First-principles data

formula & space group & case & method & remark & result \\
\hline
BN & P$\bar{6}$m2 & +2% uniaxial strain parallel to [1$\bar{1}$00] & HSE06 & doubtful & harmonic average of the effective mass of holes over crystal directions 1.234 m0 \\
LaLi$_{5}$ & F$\bar{4}$3m & - & r²SCAN+SOC & - & ΔE$_{f}$ 0.07 eV per atom \\
C10H10FeN4O10 & P-1 & - & r²SCAN & - & maximum atom-resolved spin moment 3.566 Bohr magnetons \\
V$_{7}$Mn & I4/mmm & - & PBEsol & - & frequency of the lowest Γ-point optical mode (negative values denote imaginary frequencies) 154.5 cm⁻¹ \\
CuPN$_{2}$ & I$\bar{4}$2d & biaxially strained by +1.6% in the (100) plane & PBEsol & - & strain-induced change in total energy 4.326 meV atom⁻¹; direction-averaged in-plane stress σ$_{ip}$ (positive for tension) 5.018 GPa \\
TaV$_{3}$Ir$_{2}$Co$_{4}$ & Amm2 & - & PBEsol & - & mean atomic volume 12.4 Å³ per atom \\
Cs$_{2}$MoBr$_{5}$I & I4mm & biaxially strained by -1.5% in the (001) plane & MACE-MPA-0 (machine-learned potential) & - & strain-induced change in total energy 0.934 meV atom⁻¹; direction-averaged in-plane stress σ$_{ip}$ (positive for tension) -0.271 GPa \\
3R-ScCuO$_{2}$ & - & biaxially strained by +3% in the (0001) plane & PBEsol+U & doubtful & harmonic average of the effective mass of holes over crystal directions 1.936 m0 \\
Ni$_{2}$AgCu$_{2}$In & P$\bar{6}$m2 & - & optB88-vdW & doubtful: it includes the strain energy of another functional's geometry & ΔE$_{f}$ 0.21 eV per atom \\
TaPd$_{7}$ & C2/m & - & SCAN & - & density of states within about 0.2 eV of the Fermi energy 0.603 states/eV per atom \\
FeIrPtGa & F$\bar{4}$3m & - & optB88-vdW & - & net spin moment 0.85 μ_B/atom \\
In$_{3}$Ga$_{4}$Sb$_{3}$As$_{4}$ & R3m & biaxially strained by -2% in the (10$\bar{1}$0) plane & PBEsol & - & mean atomic volume 26.9 Å³ per atom \\
Ga$_{3}$Al$_{2}$PSb$_{4}$ & R3m & - & r²SCAN & - & mean atomic volume 27.4 Å³ per atom \\
LaNi4Pb & Cmmm & on the lattice of LaNi4Ge & PBEsol & - & mean nearest-neighbour distance 2.441 Å; average nearest-neighbor distance at the 8-coordinate Pb site 2.517 Å \\
InSn$_{2}$TaO$_{6}$ & Fm$\bar{3}$m & - & PBEsol & - & harmonic average of the effective mass of holes over crystal directions 0.430 m0; median ħω of optical transitions 5.011 eV \\
Sn$_{2}$In$_{2}$Te$_{5}$ & P3m1 & P3m1 ordering, 36% unlike pairs & HSE06 & doubtful: it includes the strain energy of another functional's geometry & ΔE$_{f}$ -0.30 eV per atom \\